First-principles data

formula; system; method; remark; result
otherwise H-covered Si(001)-2×1; "reaction Ga(C2H5)2* → GaH(C2H5)* + C2H4(g) (β-hydride elimination; the group's β H atom goes to the Ga atom that bore the alkyl) at the two atoms of one dimer (Si-Ga(C2H5)2 and Si-H), 2.36 nm² cell"; r2SCAN+rVV10; the saddle covers only part of the step; "change in the cell's outward dipole (at the transition state, from the surface before the step) 0.06 e Å; Hirshfeld charge of the reacting Ga atom (at the transition state) 0.23 e; Hirshfeld charge of the reacting H atom (at the transition state) -0.07 e"
α-quartz SiO2(0001) with 9.7 geminal silanols per nm²; "etch step (*O)Si(OH)3 + H2O(g) → *OH + Si(OH)4(g) (H2O breaking the last Si-O back bond; once the site has reacted with 1 H2O), 1.44 nm² cell"; r2SCAN+rVV10; -; change in the cell's outward dipole (after the step, with any gaseous product gone, from the surface before the step) 0.05 e Å